Calculated properties

crystal & space group & case & theory & remark & result \\
\hline
GaAl$_5$As$_5$Sb & No. 6 & - & GW (G₀W₀@r2SCAN) & - & computed largest spacing between adjacent energy levels near the Fermi level 1.478 eV; computed E$_{LUMO}$ − E$_{HOMO}$ 1.478 eV \\
Ge$_6$STe$_5$ & No. 1 & neutral Te antisite on the Ge site (Te$_{Ge}$) (site 5 of 6), 24-atom supercell, elemental reference states & PBEsol & doubtful & formation energy E$_f$ 0.95 eV \\
(001)-oriented LaIn$_3$Bi$_2$ surface & No. 15 & t$_{film}$ = 4.6 Å & HSE06 & - & ionization energy 4.25 eV \\
CsCl-type RuAl & - & Sb at the Ru position (Sb$_{Ru}$), 1 out of 16 & mBEEF & - & average DOS within approximately ±0.4 eV of the Fermi level 0.547 states/eV per atom \\
Mo$_3$VS$_3$Te$_5$ & No. 1 & Bi at the Mo position (Bi$_{Mo}$) (site 1 of 3), 1 out of 6 & mBEEF & doubtful: it includes the strain energy of another functional's geometry & substitution energy 4.06 eV \\
GeBi$_2$Te$_4$ & No. 166 & Ti at the Bi position (Ti$_{Bi}$), 1 out of 8 & revPBE0 & - & computed E$_{LUMO}$ − E$_{HOMO}$ 1.459 eV; cell spin magnetic moment 1 μB; largest atomic spin magnetic moment 1.000 μB \\
GaAlO$_3$ & No. 161 & - & r2SCAN & - & lattice parameter a 4.879 Å; lattice constant c 13.19 Å; density 5.301 g/cm³; average nearest-neighbor distance 1.880 Å; mean separation ⟨d⟩ between aluminum and its 6 closest neighbors 1.920 Å \\
HfNb$_2$Mo$_3$ & No. 123 & Sc at the Nb position (Sc$_{Nb}$), 1 out of 8 & HSE06 & - & average DOS within approximately ±0.4 eV of the Fermi level 0.923 states/eV per atom \\
NiBi2O6 & P42/mnm & (001) surface, 4.9 Å film & HSE06 & - & largest atomic spin magnetic moment 0.491 μB \\
MgHfSn2 & R-3m & - & PBEsol & - & lowest ω$_{opt}$(Γ) (< 0 if imaginary) 62.23 cm-1 \\
(11$\bar{2}$0)-oriented CoCu$_2$Al$_3$ surface & No. 156 & t$_{film}$ = 6.8 Å & r2SCAN+rVV10 & - & work function 4.33 eV \\
TaMo$_3$Se$_2$S$_4$Te$_2$ & No. 8 & - & PET-OMAD-S (machine-learned potential) & doubtful: it includes the strain energy of another functional's geometry & ΔE$_f$ -0.76 eV/atom \\